Computed values

At the DFT-LDA level, Cu7W6 [R-3m] (remark: doubtful: it includes the strain energy of another functional's geometry) shows a formation energy of 0.23 eV/atom. At the PET-OMAD-S (machine-learned potential) level, Al2TeS [P4/mmm] shows a formation energy of -0.32 eV/atom. According to OFR2, ReWMoVSe8 [Pmm2] (remark: doubtful: it includes the strain energy of another functional's geometry) has a formation energy of -0.57 eV/atom. At the r²SCAN+rVV10 level, SnV2S4Se2 [P3m1] (remark: doubtful) shows a formation energy of -0.63 eV/atom. According to MS2, ScLaMgO4 [Aem2] (remark: doubtful: it includes the strain energy of another functional's geometry) has a formation energy of -3.28 eV/atom. According to DFT (PBEsol), InCu2BSe4 [Aem2] (remark: doubtful: it relaxed to a cell whose proportions differ from the given one's by over 8%) has a formation energy of -0.22 eV/atom. At the DFT (r2SCAN) level, Cd6Mg2S7Se [P3m1] shows a formation energy of -1.00 eV/atom. According to DFT (PBEsol), Ag3Mn [P4/mmm] has a formation energy of 0.21 eV/atom. At the DFT (r2SCAN) level, Be2Si2PAs3 [C2] shows a formation energy of -0.33 eV/atom. According to DFT (r2SCAN), SnZr2 [P4/nmm] has a formation energy of -0.53 eV/atom. According to SevenNet-0 (machine-learned potential), ReKF6 [Fm-3m] has a formation energy of -2.38 eV/atom. According to DFT (r2SCAN), HgNa4P2 [R-3m] has a formation energy of -0.47 eV/atom. At the DFT (PBEsol) level, AlCdCuTe3 [Cm] shows a formation energy of -0.31 eV/atom. At the DFT (r2SCAN) level, Ca3TiAl2O9 [P-3m1] shows a formation energy of -3.09 eV/atom. At the DFT-LDA level, In3Al3N5Sb [P3m1] (remark: doubtful: it includes the strain energy of another functional's geometry) shows a formation energy of -0.68 eV/atom. At the OFR2 level, Mo2V3HfGe4 [Amm2] (remark: doubtful: it includes the strain energy of another functional's geometry) shows a formation energy of -0.24 eV/atom. According to hybrid DFT (HSE06), NbAlHfN3 [P3m1] (remark: doubtful: it includes the strain energy of another functional's geometry) has a formation energy of -1.29 eV/atom. According to r²SCAN+D3(BJ), Ti3Te2Se [C2/m] has a formation energy of -0.94 eV/atom. According to hybrid DFT (HSE06), AlIrTiBe [F-43m] has a formation energy of -0.82 eV/atom. At the rVV10 level, Pb3GeSe4 [R-3m] shows a formation energy of -0.32 eV/atom. At the mBEEF level, Ni2CuTe6 [C2/m] (remark: doubtful: it includes the strain energy of another functional's geometry) shows a formation energy of -0.18 eV/atom. According to SevenNet-0+D3(BJ) (machine-learned potential), Al2Cu2SiGeSe8 [C2] has a formation energy of -0.49 eV/atom. According to DFT (r2SCAN), Sc6AlGaO [P42/mmc] has a formation energy of -1.02 eV/atom. At the DFT (r2SCAN) level, InZr2Te4 [P2/m] shows a formation energy of -0.89 eV/atom.